We ran r2SCAN+rVV10 on Au3Ba2PtSb4 (space group P-4m2) and found that its states at the Fermi level is 0.39 per eV per atom.
When Ag4Si2Sr (space group Cmmm) is calculated with r2SCAN, the states at the Fermi level per eV per atom of its element (Sr 4d) is 0.39, the states at the Fermi level per eV per atom of its element (Ag 4d) is 0.057 and the states at the Fermi level per eV per atom of its element (Si 3p) is 0.45.